{"formula": "Na4SeO5", "sg": "I4, No. 79", "xc": "MACE-MPA-0 (machine-learned potential)", "formation energy from the elements [eV per atom]": -1.5}
{"formula": "cotunnite-type SnCl2", "sg": "Pnma", "case": "started as Pnma", "experiment": "formation enthalpy -325.1 kJ/mol (298 K)", "xc": "vdW-DF-cx", "formation energy from the elements [eV per atom]": -1.4}
{"formula": "Y3Sc3Ga2N8", "sg": "R3m, No. 160", "xc": "hybrid DFT (HSE06)", "formation energy from the elements [eV per atom]": -1.4}
{"formula": "WRh3", "sg": "Pm-3m, No. 221", "xc": "PET-MAD-S 1.6 (machine-learned potential)", "formation energy from the elements [eV per atom]": -0.2}
{"formula": "RuCoGe2Si2", "sg": "R-3m, No. 166", "xc": "DFT (r2SCAN)", "formation energy from the elements [eV per atom]": -0.2}
{"formula": "NaZnCdInS4", "sg": "P1", "case": "P1 order with 80% unlike pairs", "xc": "DFT (r2SCAN)", "formation energy from the elements [eV per atom]": -0.9}
{"formula": "PtTaBr6", "sg": "C2/m, No. 12", "xc": "r2SCAN+rVV10", "formation energy from the elements [eV per atom]": -0.9}
{"formula": "HfRuGe", "sg": "Pnma, No. 62", "xc": "hybrid DFT (HSE06)", "remark": "doubtful: it includes the strain energy of another functional's geometry", "formation energy from the elements [eV per atom]": -0.9}
{"formula": "Sn7C", "sg": "Pm, No. 6", "xc": "optB88-vdW", "remark": "doubtful: it includes the strain energy of another functional's geometry", "formation energy from the elements [eV per atom]": 0.4}
{"formula": "Y2Pb", "sg": "P4/nmm, No. 129", "xc": "DFT-LDA", "formation energy from the elements [eV per atom]": -0.5}
{"formula": "Ca3ZrTi2O9", "sg": "P-3m1", "xc": "AM05", "remark": "doubtful: it includes the strain energy of another functional's geometry", "formation energy from the elements [eV per atom]": -3.2}
{"formula": "Ti4PbSn", "sg": "P-6m2, No. 187", "xc": "LAK", "formation energy from the elements [eV per atom]": -0.1}
{"formula": "Rb2ZnCdAs2", "sg": "P-4m2", "xc": "DFT (r2SCAN)", "formation energy from the elements [eV per atom]": -0.5}
{"formula": "RbLiPtF6", "sg": "P312, No. 149", "xc": "DFT (PBEsol)", "formation energy from the elements [eV per atom]": -2.1}
{"formula": "Cd4GeTe5", "sg": "R-3m, No. 166", "xc": "r2SCAN+SOC", "remark": "doubtful: it includes the strain energy of another functional's geometry", "formation energy from the elements [eV per atom]": -0.3}
{"formula": "ordered Sn0.5Ge0.5Pb2", "sg": "P3m1, No. 156", "xc": "DFT-LDA", "formation energy from the elements [eV per atom]": 0.2}
{"formula": "Co3PtNi4", "sg": "P4/mmm", "xc": "DFT (PBEsol)", "formation energy from the elements [eV per atom]": 0.0}
{"formula": "lithium selenogallate", "sg": "P-4m2, No. 115", "xc": "SevenNet-0 (machine-learned potential)", "formation energy from the elements [eV per atom]": -0.9}
{"formula": "Ti3Fe4In", "sg": "P4/mmm, No. 123", "xc": "mBEEF", "remark": "doubtful: it includes the strain energy of another functional's geometry", "formation energy from the elements [eV per atom]": -0.2}
{"formula": "Ru2RhNiAl4", "sg": "P4mm, No. 99", "xc": "mBEEF", "formation energy from the elements [eV per atom]": -1.0}
{"formula": "Ca2Fe2Ge2C", "sg": "C2/m, No. 12", "xc": "DFT (r2SCAN)", "remark": "doubtful: it includes the strain energy of another functional's geometry", "formation energy from the elements [eV per atom]": -0.3}
{"formula": "LiNbRhTl", "sg": "F-43m, No. 216", "xc": "PET-OMat-S+D3(BJ) (machine-learned potential)", "formation energy from the elements [eV per atom]": -0.2}
{"formula": "Nb2Cu3", "sg": "I4/mmm, No. 139", "xc": "PET-OMat-S (machine-learned potential)", "formation energy from the elements [eV per atom]": 0.2}
{"formula": "Cd4HfSiO8", "sg": "P2/m, No. 10", "xc": "hybrid DFT (HSE06)", "formation energy from the elements [eV per atom]": -1.9}